formula, symmetry, system, functional, remark, defect concentration at which κ_latt(300 K) is 10% below its defect-free value [cm^-3], defect concentration at which κ_latt(300 K) is 50% below its defect-free value [cm^-3]
alpha-Ga2O3, -, "La substituting for Ga, neutral, La relaxed off the site, averaged over directions", PBEsol (partly with r2SCAN force constants) + T-matrix and Boltzmann transport, the same calculation in r2SCAN missed its lab check; the change in the bonds probably reaches beyond the atoms calculated, 4.4e+19, 9.9e+20
MgO, "Fm-3m, No. 225", "Cu substituting for Mg, neutral, 1 unpaired electron", r2SCAN + T-matrix and Boltzmann transport, this method missed its lab check; leaves out scattering by the defect's spin or reorientation, 3.6e+19, 6.2e+20